DFT results

NH3 adlayer on the Rh(111) surface, slab area 1.01 × 10⁻¹⁴ cm² per cell | harmonic free energies on RPBE//rev-vdW-DF2 (remark: rough, and ignores reactions) | equilibrium adlayer density at 200 °C in 10 Pa NH3 0.0 per nm² | equilibrium adlayer density at 300 °C in 10 Pa NH3 0.0 per nm² | equilibrium adlayer density at 400 °C in 10 Pa NH3 0.0 per nm²